[rev-vdW-DF2] the reaction C2H5* → CH3CH* + H* on Mo(110): C-H bond length in the transition state (breaking bond) = 1.62 Å, TS imaginary mode frequency with a frozen slab (absolute value) = 1060 1/cm, Q_ads^TS (Bader, net) = -0.76 e, ZPE correction to the forward barrier = -0.16 eV